DFT results

Task: estimate the PET-MAD result for a Sr3Ca2As3(0001) slab in P63/mcm.
Answer: non-dissociative NH3 adsorption energy for structures optimised and evaluated with a machine-learning interatomic potential -0.94 eV